DFT results

formula	space group	system	method	remark	mean electron mass [electron masses]
MgBeGe2N4	Ama2	-	r²SCAN	-	0.25
ZnMg3SrO5	Cm	-	GGA-PBEsol	-	0.33
ZnAgPS3O	P1	-	HSE	-	0.31
Cs2HgTe2	Ibam	-	PBEsol+D3	-	0.23
InSbSe	Pm	-	HISS	-	0.33
TiMnF6	Fm-3m	-	GGA-PBEsol	doubtful	2.51
RhInBr6	C2	nanosheet, thickness 1 layer	HSE06+D3	-	2.69
CdZn3Be4S2Te6	Fmm2	-	HLE16	-	0.26
Mg4Ra4SbP3H4	P3m1	-	r²SCAN	-	0.42
CdPbBr2I2	C2/m	nanosheet, 4-layer	N12	-	0.37
InAgSeTe	Cc	-	LAK	-	0.09
TaCuAgLiTe4	P222	-	GGA-PBEsol	-	0.92
TaZrAlO6	P42nm	-	r2SCAN+D3(BJ)-ATM	-	1.21
Ag6AsPO6	R3	-	WC	-	0.98
Cd2Sn3S5	C2/m	-	r²SCAN	doubtful: the gap is so narrow that the bands may be inverted	0.26
In3Ga3S2Te4	Cm	-	LDA	-	0.30